[DFT (LDA)] P21/c ZrO2 with 12.5% of the cations replaced by La, charge-balanced by O vacancies at 3.12% site concentration, stress-free, one quasi-random Zr28La4O62 cell: mean static relative permittivity at constant strain = 20.4, minimum principal value of the static relative permittivity tensor at fixed strain = 17.6, ε2^S (static, ε1^S ≤ ε2^S ≤ ε3^S, principal values) = 20.9, greatest principal value of the static relative permittivity tensor at zero strain change = 22.6
[DFT-PBEsol] CaTiO3-based perovskite alloy with 1 Nb on the Ti sublattice and 1 N on the O sublattice per 8 formula units, lowest arrangement found, stress-free, space group P1, pseudocubic axes a ≤ b ≤ c, single domain at 0 K and fixed strain (remark: the same calculation in r2SCAN+rVV10 missed its lab check; functionals disagree on how polar it is; the cell is polar, so this may be a frozen ferroelectric's response; r2SCAN+rVV10 overestimates undoped CaTiO3's permittivity): isotropic average of the static dielectric tensor = 150, static εr (E ∥ a) = 196, static κ along the b axis = 156, static dielectric constant along c = 97.3
[DFT-PBEsol] Al/Sb co-substituted rutile TiO2 (2 Al and 2 Sb per 8 f.u., each replacing one Ti), lowest arrangement found, stress-free, space group Cmmm, the ideal rutile cell's axes a ≤ b, single domain at 0 K and fixed strain (remark: the same calculation in r2SCAN+rVV10 missed its lab check; undoped rutile TiO2 comes out much too soft): isotropic average of the static dielectric tensor = 48.1, static εr (E ∥ a) = 24.8, static κ along the b axis = 24.8, static dielectric constant along c = 94.7
[DFT-PBEsol] monoclinic (P21/c) HfO2 with Zr on 25% of the cation sites, with the dopants filling adjacent cation planes in turn, normal to the polar phase's c axis, stress-free, Hf24Zr8O64 cell: mean static relative permittivity at constant strain = 18.8, minimum principal value of the static relative permittivity tensor at fixed strain = 15.4, ε2^S (static, ε1^S ≤ ε2^S ≤ ε3^S, principal values) = 19.4, greatest principal value of the static relative permittivity tensor at zero strain change = 21.6
[DFT-PBEsol] tetragonal ZrO2 in P42/nmc with Y at 12.5% and Ti at 6.25% of the cation sites and O vacancies at 3.12% of the O sites for charge neutrality, stress-free, one quasi-random Zr26Y4Ti2O62 cell (remark: the same calculation in r2SCAN+rVV10 missed its lab check; the tetragonal cell is distorted, and is tetragonal only on average; the cell is held, and may deform if free): mean static relative permittivity at constant strain = 35.9, minimum principal value of the static relative permittivity tensor at fixed strain = 30.4, ε2^S (static, ε1^S ≤ ε2^S ≤ ε3^S, principal values) = 36.2, greatest principal value of the static relative permittivity tensor at zero strain change = 41.2
[r2SCAN+rVV10 with PBEsol's Born charges and ε∞] rutile TiO2 with 1 Ti replaced by Zr in a supercell of 8 formula units, (101) film clamped to the lattice of SnO2, space group P1, the ideal rutile cell's axes, single domain at 0 K and fixed strain (remark: this method missed its lab check; for one orientation of the dopants; the cell is polar, so this may be a frozen ferroelectric's response; undoped rutile TiO2 comes out much too soft): isotropic average of the static dielectric tensor = 148, static relative permittivity along the film normal = 147, static εr (E ∥ a) = 106, static κ along the b axis = 152, static dielectric constant along c = 187
[DFT-r2SCAN] tetragonal-phase Hf0.5Zr0.5O2 with space group P42/nmc, clamped to the polar phase's (011) plane at 0% biaxial strain, in its own lowest orientation, one quasi-random Hf16Zr16O64 cell (remark: the same calculation in r2SCAN+rVV10 missed its lab check; functionals disagree widely): mean static relative permittivity at constant strain = 88.9, clamped out-of-plane static dielectric constant with the c axis lying in the film plane = 135.1, minimum principal value of the static relative permittivity tensor at fixed strain = 17.3, ε2^S (static, ε1^S ≤ ε2^S ≤ ε3^S, principal values) = 114.3, greatest principal value of the static relative permittivity tensor at zero strain change = 135.1
[DFT (LDA)] tetragonal (P42/nmc) HfO2 with Sr on 6.25% of the cation sites and compensating vacancies on 3.12% of the O sites, clamped to the polar phase's (001) plane at 0% biaxial strain, in its own lowest orientation, one quasi-random Hf30Sr2O62 cell (remark: the same calculation in r2SCAN+rVV10 missed its lab check; the tetragonal cell is distorted, and is tetragonal only on average): mean static relative permittivity at constant strain = 26.7, clamped out-of-plane static dielectric constant with the c axis lying in the film plane = 27.9, minimum principal value of the static relative permittivity tensor at fixed strain = 23.2, ε2^S (static, ε1^S ≤ ε2^S ≤ ε3^S, principal values) = 27.7, greatest principal value of the static relative permittivity tensor at zero strain change = 29.1
[DFT-PBEsol] rocksalt MgO/BeO (001) superlattice, 4 and 2 cation planes in turn, stress-free, space group Pmn21, pseudocubic axes a ≤ b, single domain at 0 K and fixed strain (remark: not checked against measurements; the rock-salt cell is probably only metastable; r2SCAN+rVV10 misses the rise in permittivity seen in real (Be,Mg)O films): isotropic average of the static dielectric tensor = 11.3, static k value (out of plane) = 11.9, static εr (E ∥ a) = 11.0, static κ along the b axis = 11.0, static dielectric constant along c = 11.9
[DFT (LDA)] La/Ta co-substituted HfO2 (monoclinic, P21/c) with cation fractions of 6.25% and 6.25%, respectively, clamped to the polar phase's (001) plane at 0% biaxial strain, in its own lowest orientation, one quasi-random Hf28La2Ta2O64 cell (remark: not checked against measurements): mean static relative permittivity at constant strain = 18.7, static εzz at fixed strain, z along the film normal, the long axis along z and the twofold axis normal to z = 15.4, average high-frequency dielectric constant ε∞ = 5.08, minimum principal value of the static relative permittivity tensor at fixed strain = 15.1, ε2^S (static, ε1^S ≤ ε2^S ≤ ε3^S, principal values) = 19.9, greatest principal value of the static relative permittivity tensor at zero strain change = 21.1
[DFT-r2SCAN] Pca2₁ Hf0.5Zr0.5O2 with 12.5% Ti on the cation sites, (001) film at 0% biaxial strain, one quasi-random Hf14Zr14Ti4O64 cell (remark: not checked against measurements): mean static relative permittivity at constant strain = 29.2, out-of-plane static relative permittivity of the film, strain-clamped = 32.3, average high-frequency dielectric constant ε∞ = 5.09, static relative permittivity εr along the long axis a at constant strain = 23.4, strain-clamped static dielectric constant εbb = 31.8, low-frequency dielectric constant along [001], the polar axis, at constant strain = 32.3
[r2SCAN+rVV10] polar orthorhombic (Pca21) HfO2 with Al on 12.5% of the cation sites and compensating vacancies on 3.12% of the O sites, (111) film at 0% biaxial strain, one quasi-random Hf28Al4O62 cell (remark: not checked against measurements; a more distorted form of the stress-free polar phase is lower): mean static relative permittivity at constant strain = 23.1, out-of-plane static relative permittivity of the film, strain-clamped = 25.9, average high-frequency dielectric constant ε∞ = 4.50, static relative permittivity εr along the long axis a at constant strain = 18.5, strain-clamped static dielectric constant εbb = 23.6, low-frequency dielectric constant along [001], the polar axis, at constant strain = 27.1